DFT results

Crystal & Space group & Theory & Remark & Result \\
\hline
Fr1 H3 K1 Rb1 & #12 & MGGAC & - & harmonic average of the effective mass of holes over crystal directions 1.002 m_0 \\
GaAlSTe2 & Cc & PBEsol & - & harmonic average of the effective mass of holes over crystal directions 0.419 m_0; G$_{VRH}$ 17.01 GPa; modulus of elasticity (Hill average) 41.63 GPa; highest Gamma-point phonon wavenumber of the calculated cell 453.4 cm-1; ν$_{VRH}$ 0.224; aggregate compressional wave velocity V$_{P}$ 3.251 km s⁻¹ \\
Ag1 Bi1 Rb2 & #63 & r2SCAN+SOC & - & harmonic average of the effective mass of holes over crystal directions 0.886 m_0 \\
Cd4 Hg3 Mg1 S8 & #156 & r2SCAN & - & harmonic average of the effective mass of holes over crystal directions 0.365 m_0 \\
Cl1 Cs1 Cu1 I1 & #63 & BEEF-vdW & - & harmonic average of the effective mass of holes over crystal directions 0.992 m_0 \\
Ir1 Na1 S2 & #166 & optB88-vdW & - & harmonic average of the effective mass of holes over crystal directions 0.974 m_0 \\
Ag1 In1 Si1 Te4 & #82 & r2SCAN & - & harmonic average of the effective mass of holes over crystal directions 0.343 m_0 \\
C6 Ge3 Si1 & #8 & GFN1-xTB (tight binding) & - & harmonic average of the effective mass of holes over crystal directions 0.320 m_0; highest Gamma-point phonon wavenumber of the calculated cell 865.8 cm-1 \\
Ba2 S3 Sr1 & #164 & r2SCAN & - & harmonic average of the effective mass of holes over crystal directions 0.608 m_0; G$_{VRH}$ 28.26 GPa; modulus of elasticity (Hill average) 70.60 GPa; single-crystal elastic constant C11 81.51 GPa; single-crystal elastic constant C12 25.51 GPa \\
Li6 Lu1 P4 Y1 & #12 & r2SCAN & - & harmonic average of the effective mass of holes over crystal directions 0.329 m_0 \\
Ag1 Ge2 Li3 O6 & #4 & PBEsol & doubtful & harmonic average of the effective mass of holes over crystal directions 4.116 m_0 \\
RaBaSe2 & R-3m & r2SCAN & doubtful: two programs disagree under PBEsol & harmonic average of the effective mass of holes over crystal directions 0.533 m_0 \\
half-Heusler TaPtGa & - & MS2 & - & harmonic average of the effective mass of holes over crystal directions 0.254 m_0 \\
ScSb3Se6 & R3m & mBEEF & - & harmonic average of the effective mass of holes over crystal directions 0.644 m_0 \\
As1 Mg2 P1 S6 & #146 & r2SCAN+D3(BJ) & - & harmonic average of the effective mass of holes over crystal directions 1.082 m_0; G$_{VRH}$ 20.77 GPa; modulus of elasticity (Hill average) 51.07 GPa; single-crystal elastic constant C11 112.7 GPa; single-crystal elastic constant C12 26.78 GPa \\
As4 Ga4 In1 P1 & #44 & PBEsol & - & harmonic average of the effective mass of holes over crystal directions 0.070 m_0; G$_{VRH}$ 39.97 GPa; modulus of elasticity (Hill average) 100.4 GPa; ν$_{VRH}$ 0.256; Vickers hardness (empirical model) 6.036 GPa \\